DFT results

Formula, System, Functional, Remark, E_el(reactant complex) − E_el(separated reactants) [kJ mol⁻¹], Electronic energy of TS1 (Si–F bond formation) relative to the isolated reactants [kJ mol⁻¹], Electronic energy of INT (adduct) relative to infinitely separated reactants [kJ mol⁻¹], Electronic energy of the second transition state relative to the separated reactants (Si-Si breaks and H transfer) [kJ/mol], Electronic energy of the post-reaction complex with respect to the separated reactants [kJ mol⁻¹]
the aqueous cleavage of the Si-Si bond of Si(OH)3-SiH3 (a cluster model of silicon) by HF2⁻, "2 further explicit waters, etchant at 1 mol/L, associative path", ωB97M-V/SMD//B3LYP-D4, this method missed its lab check, -50.9, -14.6, -36.5, -0.7, -170.0